With r²SCAN, we obtain for Ag$_3$SiP$_7$ [No. 11] (remark: doubtful) an average electron effective mass of 0.36 m_e.
With GGA-PBE, we obtain for Sc$_2$HfSiO$_7$ [No. 8] an average electron effective mass of 2.25 m_e.
With PBE+D3(BJ), we obtain for CdHg$_3$Br$_8$ [No. 111] an average electron effective mass of 0.26 m_e.
With rev-vdW-DF2, we obtain for WMoO6 [Pm] (-1% biaxial strain in the (001) plane) (remark: doubtful) an average electron effective mass of 0.62 m_e.